Simulation summary

compound	case	theory	remark	result
oxygen vacancy (V_O) close to the interface between amorphous La2O3 and amorphous HfO2	4-coordinated site (all La) in amorphous La2O3, 5.7 Å away from interface 1	TASK	one site in one model; a metastable level in HSE06; the glass itself may hold the carrier; a nearby site is lower; a lower state of another sort isn't counted; not converged with the cell's size; the same calculation in HSE06 missed its lab check	(+1/0) charge transition level above the VBM of amorphous La2O3 3.99 eV
an O vacancy with added N near the interface of amorphous La2O3 on amorphous SiO2	0.5 Å into the amorphous La2O3 from interface 1	r2SCAN	one site in one model; the same calculation in HSE06 missed its lab check	(+1/-1) charge transition level above the VBM of amorphous La2O3 1.26 eV